| crystal | method | remark | enthalpy change of the reaction at 298 K [eV] |
|---|---|---|---|
| reaction RhF6(g) + B2H6(g) → Rh(s) + 2 BF3(g) + 3 H2(g) | ωB97M(2) with measured sublimation enthalpies | the same calculation in ωB97M-V missed its lab check | -16.41 |